DFT results

BaZnGe (P63/mmc), on the lattice of CaZnGe; r2SCAN; DOS near E_F (about ±0.2 eV) 0.118 states/eV per atom
HfW2AlN4 (P3m1), on the lattice of NbW2AlN4; mBEEF; DOS near E_F (about ±0.2 eV) 0.536 states/eV per atom
monoclinic Ti2Cu3 intermetallic (C2/m); r2SCAN; DOS near E_F (about ±0.2 eV) 0.638 states/eV per atom; direction-averaged Drude plasma frequency 3.192 eV; orientationally averaged ρλ figure of merit 15.28 10⁻¹⁶ Ω m²
tetragonal Mo4Cu intermetallic (I4/m), at the lattice parameters of Mo4Ag; HISS; DOS near E_F (about ±0.2 eV) 0.638 states/eV per atom
rhombohedral Ta2Nb3Mn intermetallic (R-3m); HSE06; DOS near E_F (about ±0.2 eV) 0.355 states/eV per atom
Ni3InSn2 (P6/mmm), -1.5% biaxial strain in the (0001) plane; r2SCAN; DOS near E_F (about ±0.2 eV) 0.373 states/eV per atom; strain energy E_s 6.553 meV per atom; average in-plane stress (σ_xx + σ_yy)/2 (tensile > 0) -4.243 GPa
tetragonal Mg2LuZn4 intermetallic (I4/mmm); WC; DOS near E_F (about ±0.2 eV) 0.334 states/eV per atom
Pd3Ir3GeSi2 (P-6); LAK; DOS near E_F (about ±0.2 eV) 0.612 states/eV per atom
monoclinic CsRbO2Cl (Cm); SOGGA; DOS near E_F (about ±0.2 eV) 1.820 states/eV per atom
tetragonal AgInSn intermetallic (P4_2/mmc); MS-B86bl; DOS near E_F (about ±0.2 eV) 0.370 states/eV per atom
orthorhombic titanium molybdenum nitride TiMoN (Pmn2_1); HISS; DOS near E_F (about ±0.2 eV) 0.384 states/eV per atom
orthorhombic lanthanum silver gold silicide La2Ag3AuSi4 (C222), at 1.5 GPa; PBEsol; DOS near E_F (about ±0.2 eV) 0.247 states/eV per atom
tetragonal Ti4Zn intermetallic (I4/mmm); PBEsol; DOS near E_F (about ±0.2 eV) 1.200 states/eV per atom; shear modulus (VRH average) 42.84 GPa; Young's modulus (Voigt–Reuss–Hill average) 114.4 GPa; elastic stiffness constant C11 167.0 GPa; elastic stiffness constant C12 72.00 GPa; elastic stiffness constant C13 103.7 GPa
Sc2TeS (R3m), +2% biaxial strain in the (11-20) plane, other dimensions held; r2SCAN (remark: doubtful: the average over energy may be far from the value at the Fermi level itself, and can even change the other way); DOS near E_F (about ±0.2 eV) 0.238 states/eV per atom
Ge2SiC (P-4m2), at 3 GPa; TPSS; DOS near E_F (about ±0.2 eV) 0.061 states/eV per atom
cubic Ta3Ru intermetallic (Fm-3m); HSE06; DOS near E_F (about ±0.2 eV) 0.520 states/eV per atom; avg. Fermi velocity v_F 5.375 10⁵ m/s
hexagonal IrCuAl2 intermetallic (P6_3mc); r2SCAN; DOS near E_F (about ±0.2 eV) 0.391 states/eV per atom
La2Pt4ZnAg3 (C222), -1% biaxial strain in the (100) plane; rev-vdW-DF2; DOS near E_F (about ±0.2 eV) 0.387 states/eV per atom
monoclinic Zn3Al intermetallic (C2/m), ε_biax = +1% in the (010) plane; HSE06; DOS near E_F (about ±0.2 eV) 0.266 states/eV per atom; avg. Fermi velocity v_F 14.52 10⁵ m/s
tetragonal Mg4RhCu intermetallic (I422), [110], [001] shear strain component = +6.75%; HSE06; DOS near E_F (about ±0.2 eV) 0.199 states/eV per atom; strain energy E_s 9.385 meV per atom; stress in shear 2.507 GPa
PtTe2 (P-3m1), +2.25% shear strain between [1-100] and [11-20]; r2SCAN; DOS near E_F (about ±0.2 eV) 0.378 states/eV per atom; avg. Fermi velocity v_F 5.102 10⁵ m/s; strain energy E_s 2.055 meV per atom; stress in shear 1.128 GPa
trigonal ordered PtS1.5Te0.5 (P3m1), ε_biax = +1.5% in the (0001) plane; LDA; DOS near E_F (about ±0.2 eV) 0.252 states/eV per atom
FrNiH (Cmcm); r2SCAN+rVV10; DOS near E_F (about ±0.2 eV) 0.369 states/eV per atom
Mo2Ge (I4/mmm); r2SCAN; DOS near E_F (about ±0.2 eV) 0.641 states/eV per atom; avg. Fermi velocity v_F 4.743 10⁵ m/s; direction-averaged Drude plasma frequency 5.518 eV; basal-plane Drude plasma energy ħω_p 5.487 eV; Drude plasma energy ħω_p along the c axis 5.580 eV; orientationally averaged ρλ figure of merit 9.202 10⁻¹⁶ Ω m²
Si5C (Imm2), at 6 GPa; LDA; DOS near E_F (about ±0.2 eV) 0.096 states/eV per atom; direction-averaged Drude plasma frequency 1.976 eV; orientationally averaged ρλ figure of merit 65.17 10⁻¹⁶ Ω m²
Sn3SSe2Te3 (P3m1), on the lattice of Pt3SSe2Te3; mBEEF (remark: doubtful); DOS near E_F (about ±0.2 eV) 0.375 states/eV per atom
NiAs-type niobium monosulfide; HISS; DOS near E_F (about ±0.2 eV) 0.478 states/eV per atom; avg. Fermi velocity v_F 7.605 10⁵ m/s
tetragonal Zr5NbAu2 intermetallic (P-4m2); HSE06; DOS near E_F (about ±0.2 eV) 0.616 states/eV per atom; shear modulus (VRH average) 73.16 GPa; Young's modulus (Voigt–Reuss–Hill average) 186.2 GPa; elastic stiffness constant C11 256.9 GPa; elastic stiffness constant C12 68.36 GPa; elastic stiffness constant C13 75.45 GPa
B11 TiAu (P4/nmm), +2.4% [001] uniaxial strain; HSE06; DOS near E_F (about ±0.2 eV) 0.385 states/eV per atom; avg. Fermi velocity v_F 5.782 10⁵ m/s; strain energy E_s 3.249 meV per atom; uniaxial stress σ (positive in tension) 2.340 GPa
MoIr (P4/mmm), on the lattice of VIr; r2SCAN; DOS near E_F (about ±0.2 eV) 0.409 states/eV per atom; avg. Fermi velocity v_F 8.451 10⁵ m/s
orthorhombic Zr2AuAg intermetallic (Cmmm), at the lattice parameters of Zr2AuZn; r2SCAN+rVV10; DOS near E_F (about ±0.2 eV) 0.878 states/eV per atom; avg. Fermi velocity v_F 5.495 10⁵ m/s
monoclinic cadmium tin zinc telluride CdSnZn2Te4 (C2/m), ε_biax = +2% in the (010) plane; PBEsol; DOS near E_F (about ±0.2 eV) 0.178 states/eV per atom; strain energy E_s 6.027 meV per atom; average in-plane stress (σ_xx + σ_yy)/2 (tensile > 0) 1.837 GPa